compound; space group; system; functional; result
Mg3V2O8; Cmce; at 600 K; DFT (r2SCAN); "cubic forces at classical thermal displacements percent of harmonic 21; four phonon percent of heat carrying phonons scattering 7; tunnelling percent of conductivity 18"
CoF8Ni3; C222; at T = 300 K; r²SCAN+U; "median free path (heat carriers) 28 nm; median speed (heat carriers) 2.4 km/s; median lifetime (heat carriers) 11 ps"